Q: What does r2SCAN+U give for RbCr(C2O4)2·2H2O (space group C2/m, No. 12)?
A: The crystallographic density D_x is 2.37 g/cm^3 and the decomposition energy (negative if stable) is 46 meV atom⁻¹.

Q: What does DFT-r2SCAN give for Co4 Si3 Zn1 (space group R3, No. 146)?
A: The crystallographic density D_x is 7.29 g/cm^3, the decomposition energy (negative if stable) is 28 meV atom⁻¹, the cohesive energy E_c is 4.64 eV/atom and the DOS at E_F is 0.21 per eV per atom.

Task: estimate the DFT-PBE result for As2 Cr1 Li2 (space group I-42d, No. 122).
Answer: crystallographic density D_x 3.47 g/cm^3, decomposition energy (negative if stable) 140 meV atom⁻¹, cohesive energy E_c 2.99 eV/atom and DOS at E_F 0.32 per eV per atom

Task: estimate the r2SCAN+U result for Fe1 Li3 O8 P2 (space group C2/m, No. 12).
Answer: crystallographic density D_x 3.28 g/cm^3 and decomposition energy (negative if stable) 14 meV atom⁻¹

Q: What does DFT-r2SCAN give for TiV2B2 (space group Pmc21)?
A: The crystallographic density D_x is 5.48 g/cm^3, the cohesive energy E_c is 6.02 eV/atom and the DOS at E_F is 0.496 per eV per atom.

Task: estimate the DFT-r2SCAN result for Ca2MgN2 (space group I4/mmm).
Answer: crystallographic density D_x 2.60 g/cm^3, decomposition energy (negative if stable) 172 meV atom⁻¹ and cohesive energy E_c 3.89 eV/atom

Task: estimate the r2SCAN+rVV10 result for LiAl2BrCl6 (space group Cc).
Answer: crystallographic density D_x 2.05 g/cm^3, decomposition energy (negative if stable) 46 meV atom⁻¹ and cohesive energy E_c 3.64 eV/atom

Q: What does r2SCAN+rVV10 give for LuBiCl6 (space group R-3)?
A: The crystallographic density D_x is 4.56 g/cm^3, the decomposition energy (negative if stable) is 17 meV atom⁻¹ and the cohesive energy E_c is 3.78 eV/atom.

Task: estimate the DFT-r2SCAN result for As1 C1 V3 (space group Cmcm, No. 63).
Answer: crystallographic density D_x 6.65 g/cm^3, decomposition energy (negative if stable) 22 meV atom⁻¹, cohesive energy E_c 5.50 eV/atom and DOS at E_F 0.66 per eV per atom

Task: estimate the r2SCAN+U+rVV10 result for V3O5F (space group Pmn21).
Answer: crystallographic density D_x 4.58 g/cm^3

Task: estimate the DFT-r2SCAN result for Pd4 Y3 (space group R-3, No. 148).
Answer: crystallographic density D_x 7.98 g/cm^3, decomposition energy (negative if stable) -7 meV atom⁻¹, cohesive energy E_c 5.04 eV/atom and DOS at E_F 0.39 per eV per atom

Q: What does DFT-PBE give for B1 Re3 Si2 Ti3 (space group P-62m, No. 189)?
A: The crystallographic density D_x is 10.48 g/cm^3, the decomposition energy (negative if stable) is -7 meV atom⁻¹, the cohesive energy E_c is 6.81 eV/atom and the DOS at E_F is 0.53 per eV per atom.

Q: What does DFT-r2SCAN give for Na1 O2 Y1 (space group C2/c, No. 15)?
A: The crystallographic density D_x is 4.40 g/cm^3, the decomposition energy (negative if stable) is -124 meV atom⁻¹ and the cohesive energy E_c is 5.77 eV/atom.

Task: estimate the DFT-r2SCAN result for Ca1 O3 V1 (space group Pnma, No. 62).
Answer: crystallographic density D_x 3.35 g/cm^3, decomposition energy (negative if stable) -17 meV atom⁻¹ and cohesive energy E_c 6.07 eV/atom
When Ca1 O3 V1 (perovskite type, Pnma) is measured, the density is 4.291 g/cm³ (X-ray cell volume).

Q: What does r2SCAN+U give for Li1 Ni2 O4 (space group P4122, No. 91)?
A: The crystallographic density D_x is 4.84 g/cm^3 and the decomposition energy (negative if stable) is 9 meV atom⁻¹.

Task: estimate the DFT-PBE result for H4 Si1 (space group I-43m, No. 217).
Answer: crystallographic density D_x 0.56 g/cm^3, decomposition energy (negative if stable) 4 meV atom⁻¹ and cohesive energy E_c 2.72 eV/atom

Task: estimate the DFT-r2SCAN result for Ir1 Sc1 Si1 (space group P-62m, No. 189).
Answer: crystallographic density D_x 9.39 g/cm^3, cohesive energy E_c 6.46 eV/atom and DOS at E_F 0.259 per eV per atom

Q: What does DFT-r2SCAN give for Ga4 O7 Rb2 (space group P-1, No. 2)?
A: The crystallographic density D_x is 4.46 g/cm^3, the decomposition energy (negative if stable) is 30 meV atom⁻¹ and the cohesive energy E_c is 4.49 eV/atom.

Task: estimate the DFT-PBE result for K2CdTe2 (space group Ibam).
Answer: crystallographic density D_x 3.73 g/cm^3, decomposition energy (negative if stable) -27 meV atom⁻¹ and cohesive energy E_c 2.34 eV/atom

Q: What does DFT-PBE give for hexagonal SrNiO3 (space group P63/mmc, No. 194)?
A: The crystallographic density D_x is 5.25 g/cm^3, the decomposition energy (negative if stable) is -61 meV atom⁻¹ and the cohesive energy E_c is 4.82 eV/atom.

Q: What does r2SCAN+rVV10 give for Ge2Te3 (space group Fdd2)?
A: The crystallographic density D_x is 5.04 g/cm^3, the decomposition energy (negative if stable) is 11 meV atom⁻¹ and the cohesive energy E_c is 3.17 eV/atom.

Task: estimate the DFT-r2SCAN result for Cu1 I2 O2 Tl4 (space group Ibam, No. 72).
Answer: crystallographic density D_x 7.16 g/cm^3, decomposition energy (negative if stable) 58 meV atom⁻¹ and cohesive energy E_c 2.95 eV/atom

Task: estimate the DFT-r2SCAN result for F11 Li1 Sr1 Zr2 (space group Cm, No. 8).
Answer: crystallographic density D_x 3.59 g/cm^3, decomposition energy (negative if stable) 44 meV atom⁻¹ and cohesive energy E_c 5.59 eV/atom

Q: What does r2SCAN+rVV10 give for As1 K1 (space group P212121, No. 19)?
A: The crystallographic density D_x is 3.10 g/cm^3, the decomposition energy (negative if stable) is -26 meV atom⁻¹ and the cohesive energy E_c is 2.58 eV/atom.

Q: What does DFT-r2SCAN give for SrPdTl2 (space group Cmcm)?
A: The crystallographic density D_x is 9.69 g/cm^3, the decomposition energy (negative if stable) is -34 meV atom⁻¹ and the DOS at E_F is 0.49 per eV per atom.

Task: estimate the DFT-r2SCAN result for D0a TiCu3.
Answer: crystallographic density D_x 7.86 g/cm^3, decomposition energy (negative if stable) 7 meV atom⁻¹, cohesive energy E_c 4.19 eV/atom and DOS at E_F 0.64 per eV per atom

Task: estimate the DFT-PBE result for I1 Li1 Se1 Sr1 (space group P63mc, No. 186).
Answer: crystallographic density D_x 3.84 g/cm^3, decomposition energy (negative if stable) 67 meV atom⁻¹ and cohesive energy E_c 3.38 eV/atom

Task: estimate the DFT-r2SCAN result for Co4 Mn1 Y1 (space group P63/mmc, No. 194).
Answer: crystallographic density D_x 7.35 g/cm^3, cohesive energy E_c 4.51 eV/atom and DOS at E_F 0.51 per eV per atom

Task: estimate the r2SCAN+U result for α-Mn2GeO4.
Answer: crystallographic density D_x 4.78 g/cm^3
In experiments on it, the density is 4.79 g/cm³ (α, olivine type, X-ray density).

Task: estimate the optB86b-vdW result for Ag1 Ti1 Zr2 (space group P4/mmm, No. 123).
Answer: crystallographic density D_x 7.19 g/cm^3, decomposition energy (negative if stable) 140 meV atom⁻¹ and DOS at E_F 1.66 per eV per atom

Task: estimate the DFT-r2SCAN result for B2 Eu1 O6 Zr1 (space group P63/m, No. 176).
Answer: crystallographic density D_x 4.89 g/cm^3, decomposition energy (negative if stable) 3 meV atom⁻¹ and cohesive energy E_c 6.86 eV/atom

Task: estimate the PBE+U result for F5 Fe2 Li1 O1 (space group C2, No. 5).
Answer: crystallographic density D_x 3.53 g/cm^3